Calculated properties

MoIrCo3Ni3 (space group #115) | r2SCAN+rVV10 | mean density of states in a window of roughly ±0.4 eV centred on E_F 0.986 states/eV per atom | spin polarisation near the Fermi level -7.77 % | maximum spin magnetic moment on a single atom 1.790 μB
Sr2LaTaO6 (space group #14), Ca(La) center, site fraction 1/4 | r2SCAN+D3(BJ) | total spin magnetic moment of the cell 1 μB | maximum spin magnetic moment on a single atom 0.152 μB
Sn5As4P (space group #139), (1 0 0)-oriented surface, d_slab = 8.0 Å | DFT-LDA (remark: doubtful) | mean density of states in a window of roughly ±0.2 eV centred on E_F 0.518 states/eV per atom
SrLaCo (space group Cmcm), (100) surface, 7.8 Å film | r2SCAN meta-GGA | mean density of states in a window of roughly ±0.2 eV centred on E_F 0.929 states/eV per atom | spin polarisation near the Fermi level -13.54 % | maximum spin magnetic moment on a single atom 1.677 μB
Mg4Rh2Ag3 (space group #164), Mg(Rh)^{0} center, 36-atom cell, μ_i = μ_i(pure element) | TM (remark: doubtful: it includes the strain energy of another functional's geometry) | ΔE_f 1.00 eV
Zr3AlS (space group #63), S(i)^{0} center, 30-atom cell, μ_i = μ_i(pure element) | HSE06 hybrid DFT (remark: doubtful: it includes the strain energy of another functional's geometry) | ΔE_f -0.81 eV
In3AlAs4 (space group #38) | MS-PBEl | volume 27.4 Å^3/atom
NbVMo3 (space group #63) | PET-MAD-S 1.6 (machine-learned potential) | ΔE_f -0.08 eV atom⁻¹
Sc2Pt4AlSi (space group #38) | HSE06 hybrid DFT (remark: doubtful: it includes the strain energy of another functional's geometry) | ΔE_f -1.33 eV atom⁻¹
Hf2CSn (space group R3m), (11-20) surface, 6.6 Å film | HSEsol | workfunction 3.66 eV
BaPd2P4 (space group #139), (1 0 0)-oriented surface, d_slab = 13.6 Å | PET-OMat-S (machine-learned potential) | E_surf 0.49 J/m^2
Sr3PbZr4Se12 (space group #6) | r2SCAN meta-GGA (remark: doubtful: the cell and its end members may not have kept one structure) | excess enthalpy over a mechanical mixture of Pnma SrZrSe3 and Pnma PbZrSe3 11.22 meV atom⁻¹
EuAgP (space group #194), N(i)^{0} center, supercell size: 24 atoms | r2SCAN meta-GGA | spin polarisation near the Fermi level 98.71 % | total spin magnetic moment of the cell 55 μB | maximum spin magnetic moment on a single atom 6.868 μB
LaYPd2 (space group P4/mmm), neutral La vacancy, 32-atom cell | r2SCAN meta-GGA | mean density of states in a window of roughly ±0.4 eV centred on E_F 0.643 states/eV per atom
NbRuFePt (space group #47), V(Ru)^{0} center, supercell size: 32 atoms | DFT (PBEsol) | mean density of states in a window of roughly ±0.4 eV centred on E_F 0.841 states/eV per atom | spin polarisation near the Fermi level -24.72 % | total spin magnetic moment of the cell 13.41 μB | maximum spin magnetic moment on a single atom 1.990 μB
Co3AuN (space group #221) | HISS | maximum spin magnetic moment on a single atom 1.774 μB
Y5InTe4 (space group I4/m), (100) surface, 9.6 Å film | DFT (PBEsol) | mean density of states in a window of roughly ±0.2 eV centred on E_F 0.520 states/eV per atom
Ni2Cu (space group #15), (0 0 1)-oriented surface, d_slab = 6.1 Å | HSE06 hybrid DFT | calculated band gap 0.00 eV
Mg2Cd3S2Se3 (space group #8), (0 1 0)-oriented surface, d_slab = 8.4 Å | r2SCAN meta-GGA | electron affinity χ 3.81 eV
Y3PdIn5 (space group #157), Y(In)^{0} center (9-fold site), 27-atom cell, μ_i = μ_i(pure element) | HSE06 hybrid DFT (remark: doubtful: it includes the strain energy of another functional's geometry) | ΔE_f 2.86 eV
Sc3Hf2N4 (space group C2/m) | optPBE-vdW | mean density of states in a window of roughly ±0.4 eV centred on E_F 0.318 states/eV per atom
KInTe2 (space group #140), Te(i)^{0} center, 32-atom cell, μ_i = μ_i(pure element) | DFT (PBEsol) | ΔE_f 1.48 eV
TiWCo4 (space group #187), titanium-site vanadium, site fraction 1/6 | r2SCAN meta-GGA | mean density of states in a window of roughly ±0.4 eV centred on E_F 1.110 states/eV per atom | spin polarisation near the Fermi level -28.21 % | total spin magnetic moment of the cell 42.04 μB | maximum spin magnetic moment on a single atom 1.774 μB
LaCo2SiN (space group #63) | r2SCAN meta-GGA | ΔE_f -0.72 eV atom⁻¹
alpha′-Ag3In (space group Pm-3m), Bi substituting for Ag, 1 in 24 | r2SCAN meta-GGA (remark: doubtful) | ΔE_sub 0.83 eV
Ca3SnF2 (space group Cmcm), neutral Sn vacancy, 24-atom cell, from the pure elements | SevenNet-0 (machine-learned potential) | ΔE_f 2.25 eV
Pd8InSn2 (space group Immm), (001) surface, 12.1 Å film | r2SCAN meta-GGA | mean density of states in a window of roughly ±0.2 eV centred on E_F 0.353 states/eV per atom
Zr5Ag (space group #123), Zr(Ag)^{0} center, supercell of 24 atoms, under silver-rich conditions | r2SCAN meta-GGA | ΔE_f 1.23 eV
RbHgSbSe3 (space group #14), Au(Hg) center, site fraction 1/4 | DFT (PBEsol) | ΔE_sub 1.10 eV
MgPtNiAl (space group #216) | r2SCAN meta-GGA | mean density of states in a window of roughly ±0.2 eV centred on E_F 0.476 states/eV per atom | avg. Fermi velocity v_F 6.744 10⁵ m/s
SrHOI (space group #186), Te(I) center, site fraction 1/8 | WC (remark: doubtful: the moment doesn't fit the electron count, so bands are partly filled on this k-mesh) | total spin magnetic moment of the cell 0.778 μB | maximum spin magnetic moment on a single atom 0.246 μB
LuAu4 (space group #87) | WC | mean density of states in a window of roughly ±0.2 eV centred on E_F 0.270 states/eV per atom